DFT results

With PBE, we obtain for CoCu$_{2}$Mn$_{4}$NiSb$_{4}$ (I-42m) (remark: doubtful: it includes the strain energy of another functional's geometry) a formation energy referenced to the P-4m2 phases of Mn$_{2}$CoCuSb$_{2}$ and Mn$_{2}$NiCuSb$_{2}$ of -5.396 meV/atom.